CuAu-ordered Ga2PAs (P-4m2), +0.5% biaxial strain in the (001) plane by GGA-PBE -> ΔE vs. the undeformed cell 0.333 meV atom⁻¹, average of the two in-plane principal stresses (tension taken as positive) 0.588 GPa
Hg4ZnSeTe4 (R3m) by Stillinger-Weber (force field) -> volume 31.4 Å³ per atom
InAlN2 (P3m1), (0001) plane strained biaxially by -0.75% by HSE06@PBE -> computed lowest direct bandgap 2.130 eV; vs lab value: Al0.5In0.5N (alloy, wurtzite, P63mc): optical gap = 2.56 eV (film, sputtered on sapphire, degenerate n-type 10^20-10^21 cm-3, Burstein-Moss shifted)
TiP-type ZrAs by GGA-PBE -> density of states within about 0.2 eV of the Fermi energy 0.310 states/eV per atom
MnCoPt6 (P4mm), +1% uniaxial deformation along [100] by PET-OMat-S (machine-learned potential) -> ΔE vs. the undeformed cell 0.626 meV atom⁻¹, stress along the uniaxial loading direction (positive for tension) 1.365 GPa
MgSc2Si2 (P4mm) by PET-OMAD-S+D3(BJ) (machine-learned potential) -> minimum optical phonon frequency ω_min at the Γ point (imaginary modes negative) -76.00 cm-1
ZrNb7N8 (Pmmm) by PET-OMAD-S (machine-learned potential) -> enthalpy of formation -1.28 eV atom⁻¹
K2TaNbO6 (Fm-3m) by GGA-PBEsol -> density 5.864 g cm⁻³, ⟨dNN⟩ 2.158 Å, a-axis lattice constant 7.976 Å
MoVC2 (Pmma), (010) plane strained biaxially by +0.5% by GGA-PBE -> maximum first-shell bond length around vanadium 2.155 Å, out-of-plane strain ε⊥ for the (010) orientation -0.303 %
CoNi2WO6 (R3) by SevenNet-l3i5 (machine-learned potential) -> volume 10.9 Å³ per atom
Mo2Se3Te (P-3m1) by LDA -> hole conductivity effective mass (directional harmonic mean) 1.015 m₀
Ti2GaAl (P4/mmm) by GGA-PBE -> density of states within about 0.2 eV of the Fermi energy 0.807 states/eV per atom, average band velocity magnitude at EF 3.530 10⁵ m/s
HfTiN2O (Cm) by GGA-PBEsol -> volume 10.7 Å³ per atom
TiCo (P-6m2) by revTPSS -> density of states within about 0.2 eV of the Fermi energy 1.366 states/eV per atom, average band velocity magnitude at EF 2.229 10⁵ m/s
Cu3BiS3 (P212121), -2.4% biaxial strain in the (100) plane by PET-OMAD-S+D3(BJ) (machine-learned potential) -> ΔE vs. the undeformed cell 5.965 meV atom⁻¹, average of the two in-plane principal stresses (tension taken as positive) -2.471 GPa
GeSi3O8 (C2), (100) plane strained biaxially by -1.6% by GGA-PBEsol -> ΔE vs. the undeformed cell 1.528 meV atom⁻¹, average of the two in-plane principal stresses (tension taken as positive) -0.663 GPa